When an In vacancy near where Al2O3 meets the cation-terminated (001) face of In0.5Ga0.5As (9.3 Å into the In0.5Ga0.5As from interface 2, the lower cation-terminated (001) face of In0.5Ga0.5As against Al2O3, at a site bonded to 4 As) is calculated with TASK (remark: one site in one model; a metastable level in HSE06; the defect moves or rebonds away from this site; the same calculation in HSE06 missed its lab check), the (+3/+2) charge transition level above the VBM of In0.5Ga0.5As is 0.13 eV and the (+1/-1) charge transition level above the VBM of In0.5Ga0.5As is 0.18 eV.